Relaxed structures from a DFT study of O on C's site next to S on C's site in SiC (P63mc); 4H polytype, on the C site with 4 Si at 1.89 Å and the C site with 4 Si at 1.88 to 1.90 Å

They can include metastable forms, forms that only their symmetry keeps from distorting, and reference structures, such as a clean host or a free molecule. Many lattices were held, and may come from another functional. Learned potentials proposed many of the starting structures, and made any amorphous part.

A supercell with the defect (78 C, 1 O, 1 S and 80 Si atoms), relaxed in r2SCAN:
160
Lattice="-6.1558 10.6622 0 7.6948 -2.6655 -10.0772 -12.3116 -5.3311 0" pbc="T T T"
Si -3.061 -5.322 -10.051
Si -0.003 -5.332 -10.074
Si -7.695 -2.651 -10.068
Si -6.149 0.001 -10.074
Si 3.07 0.004 -10.072
Si -3.104 5.302 -10.074
Si 0.01 5.317 -10.069
Si -6.144 -5.13 -9.986
Si 4.396 -2.775 -9.993
Si -9.207 -0.035 -10.047
Si -7.659 2.664 -10.047
Si -10.289 2.327 -9.677
O 0.693 7.792 -8.673
C -6.108 -5.378 -8.152
C -3.01 -5.255 -8.183
C -7.669 -2.692 -8.183
C -4.615 -2.668 -8.19
C 1.482 -2.659 -8.192
C -1.541 -2.635 -8.194
C -9.209 -0.056 -8.157
C -6.15 -0.005 -8.188
C -3.078 -0.006 -8.195
C 0.005 0.008 -8.197
C 3.083 0 -8.19
C -1.539 2.642 -8.197
C -7.557 2.703 -8.179
C -4.587 2.657 -8.193
C 1.546 2.66 -8.192
C -3.1 5.317 -8.187
C -0.037 5.262 -8.183
C -6.141 5.351 -8.187
C 4.443 -2.686 -8.145
Si -9.149 1.857 -7.708
Si -3.063 -3.52 -7.553
Si -0.031 -3.543 -7.557
Si -4.622 -0.895 -7.567
Si -1.533 -0.877 -7.569
Si 1.536 -0.887 -7.565
Si -6.111 1.773 -7.55
Si -3.071 1.766 -7.572
Si 0.01 1.778 -7.57
Si 3.085 1.778 -7.558
Si -4.627 4.429 -7.558
Si -1.567 4.405 -7.567
Si 1.552 4.435 -7.55
Si -7.665 4.458 -7.557
Si -0.223 7.005 -7.591
Si -4.448 -6.258 -7.503
Si -6.134 -3.576 -7.534
Si -7.686 -0.908 -7.543
Si 4.61 -0.898 -7.546
Si -3.192 7.086 -7.527
C -7.694 -6.213 -5.655
C -9.234 -3.553 -5.66
C -6.156 -3.551 -5.652
C -3.073 -3.537 -5.658
C -10.777 -0.89 -5.661
C -7.69 -0.892 -5.655
C -4.627 -0.895 -5.676
C -1.536 -0.883 -5.671
C 1.547 -0.891 -5.671
C -12.32 1.789 -5.723
C -9.234 1.783 -5.724
C -6.147 1.771 -5.658
C -3.079 1.777 -5.675
C 0.003 1.781 -5.674
C -4.624 4.438 -5.661
C -7.695 4.452 -5.664
C -1.55 4.455 -5.68
C -6.164 7.113 -5.658
C -10.763 4.479 -5.619
C -3.104 7.103 -5.647
Si -9.232 0.017 -5.069
Si -3.096 -0.01 -5.084
Si 0.016 -0.003 -5.069
Si -10.758 2.676 -5.092
Si -7.705 2.664 -5.07
Si -1.539 2.686 -5.086
Si 0.001 5.338 -5.061
Si -9.235 -5.325 -5.028
Si -6.147 -5.322 -5.027
Si -10.771 -2.663 -5.036
Si -7.695 -2.662 -5.034
Si -4.616 -2.666 -5.037
Si -1.539 -2.658 -5.032
Si -6.16 -0.001 -5.041
Si -4.619 2.663 -5.041
Si -9.227 5.349 -5.028
Si -6.162 5.332 -5.038
Si -3.09 5.328 -5.035
Si -4.629 7.999 -5.026
Si -1.548 8.002 -5.047
C -12.316 0.009 -3.168
C -9.239 0.002 -3.168
C -6.163 -0.002 -3.153
C -3.108 -0.012 -3.193
C 0.008 -0.007 -3.176
C -13.852 2.665 -3.16
C -10.777 2.662 -3.18
C -7.697 2.666 -3.169
C -1.54 2.696 -3.201
C -9.245 -5.327 -3.134
C -10.777 -2.668 -3.141
C -7.699 -2.666 -3.149
C -4.622 -2.665 -3.148
C -4.615 2.666 -3.146
C -12.318 5.332 -3.144
C -9.228 5.337 -3.143
C -6.154 5.333 -3.149
C -3.079 5.331 -3.15
C -7.695 8.002 -3.14
C -4.619 8 -3.144
Si -1.556 0.901 -2.791
Si -10.785 -4.441 -2.481
Si -7.695 -4.441 -2.51
Si -12.305 -1.764 -2.533
Si -9.234 -1.771 -2.522
Si -6.162 -1.778 -2.521
Si -3.084 -1.786 -2.525
Si -13.851 0.893 -2.523
Si -10.771 0.895 -2.537
Si -7.706 0.892 -2.535
Si -4.636 0.889 -2.532
Si -15.389 3.554 -2.509
Si -12.308 3.551 -2.53
Si -9.237 3.551 -2.537
Si -6.163 3.555 -2.526
Si -3.08 3.56 -2.525
Si -10.774 6.215 -2.521
Si -7.692 6.218 -2.513
Si -4.616 6.22 -2.514
Si -6.152 8.88 -2.495
S -1.524 0.871 -0.676
C -10.755 -4.433 -0.573
C -12.296 -1.751 -0.628
C -9.231 -1.77 -0.629
C -6.162 -1.777 -0.626
C -13.847 0.89 -0.627
C -10.771 0.896 -0.638
C -7.716 0.894 -0.638
C -4.67 0.887 -0.632
C -15.377 3.548 -0.617
C -12.307 3.55 -0.632
C -9.234 3.55 -0.637
C -6.156 3.551 -0.63
C -3.082 3.57 -0.62
C -13.829 6.224 -0.627
C -10.769 6.208 -0.628
C -7.693 6.211 -0.624
C -4.604 6.199 -0.624
C -6.132 8.815 -0.622
C -9.252 8.86 -0.62
Si -12.299 0.027 0
Si -9.243 0.005 -0.004
Si -6.21 -0.004 -0.002
Si -10.77 2.668 -0.008
Si -7.698 2.667 -0.009
Si -12.305 5.324 -0.003
Si -9.23 5.322 -0.008
Si -6.151 5.329 0
